Simulation summary

PtCa2O4 (space group Pbam) by DFT-PBEsol -> V/N 12.4 A^3/atom